DFT results

## interstitial hydrogen near the interface between amorphous Al2O3 and monolayer WSe2, amorphous Al2O3 layer, 4.8 Å away from interface 1, bonded to 1 oxygen when the charge is +1 and to 2 aluminum when it is -1
r2SCAN+rVV10 results
remark: one site in one model; includes a wider rearrangement of the stack; its depth differs with its charge; the same calculation in HSE06 missed its lab check
(+1/-1) charge transition level above the VBM of monolayer WSe2: 1.29 eV